{"compound": "LaRe2P2", "space_group": "I4/mmm", "method": "PBE", "mass density [g/cm³]": 10.54, "decomposition energy ΔEd (compound minus competing phases) [meV/atom]": 169, "atomisation energy per atom [eV/atom]": 6.02, "DOS at the Fermi level [per eV per atom]": 0.62}
{"compound": "Lu5Os3Ir8B2", "space_group": "P-6m2", "method": "r2SCAN", "mass density [g/cm³]": 17.36, "decomposition energy ΔEd (compound minus competing phases) [meV/atom]": 42, "atomisation energy per atom [eV/atom]": 7.12, "DOS at the Fermi level [per eV per atom]": 0.73}
{"compound": "MoO2Br2", "space_group": "Cm", "method": "r2SCAN+rVV10", "mass density [g/cm³]": 4.02, "atomisation energy per atom [eV/atom]": 4.34}
{"compound": "NiB2O4", "space_group": "C2/c", "method": "r2SCAN+U", "mass density [g/cm³]": 4.46, "decomposition energy ΔEd (compound minus competing phases) [meV/atom]": -15}
{"compound": "AgSiAsS4", "space_group": "P2_1", "method": "r2SCAN", "mass density [g/cm³]": 3.43, "decomposition energy ΔEd (compound minus competing phases) [meV/atom]": 19, "atomisation energy per atom [eV/atom]": 3.58}
{"compound": "Co3Ga2Ge2", "space_group": "R3m", "method": "r2SCAN", "mass density [g/cm³]": 8.59, "atomisation energy per atom [eV/atom]": 4.04, "DOS at the Fermi level [per eV per atom]": 0.264}
{"compound": "V(OH)2", "space_group": "P-3m1", "method": "r2SCAN+rVV10", "mass density [g/cm³]": 3.51, "decomposition energy ΔEd (compound minus competing phases) [meV/atom]": 140, "atomisation energy per atom [eV/atom]": 4.61}
{"compound": "Ba2MgOsO6", "space_group": "Fm-3m", "method": "r2SCAN", "mass density [g/cm³]": 7.38, "atomisation energy per atom [eV/atom]": 5.56, "DOS at the Fermi level [per eV per atom]": 0.47}